When tetragonal TbMn2B2 (I4/mmm, no. 139) is calculated with DFT (PBEsol) (remark: not the ground state), the net magnetization is 1.58 μB/atom.
When tetragonal Rb2Cd2F4BrCl (I4mm, no. 107) (P = 1 GPa) is calculated with PBE0, the theoretical VBM–CBM gap is 5.43 eV.
When cubic Y6LuScO2 (Fm-3m, no. 225) is calculated with DFT (PBEsol), the bulk elastic modulus is 70 GPa.
When TiSiC2 (R3m) (+1% biaxial strain in the (0001) plane) is calculated with DFT (PBEsol) (remark: doubtful), the direction-averaged optical dielectric constant is 14.09 and the directionally averaged long-wavelength refractive index is 3.753.
When Ti2FeIr2PtAl2 (P-4m2) is calculated with hybrid DFT (HSE06), the bulk elastic modulus is 160 GPa.
When Pb7S5Se2 (R-3m) is calculated with DFT (PBEsol), the elastic stiffness c33 is 83.28 GPa, the elastic stiffness c44 is 49.93 GPa, the Poisson's ratio from the Hill-averaged bulk and shear moduli is 0.267, the longitudinal wave velocity of the polycrystalline aggregate is 3.565 km s⁻¹, the shear sound speed (polycrystalline) is 2.011 km s⁻¹ and the ΘD (elastic) is 223.6 K.
When Sn7Ge3PbSi (P3m1) is calculated with PBEsol+D3, the average DOS within approximately ±0.4 eV of the Fermi level is 0.101 states/eV per atom.
When tetragonal Ba3Lu2Se6 (I4/mmm, no. 139) is calculated with vdW-DF2, the E_form is -2.11 eV atom⁻¹.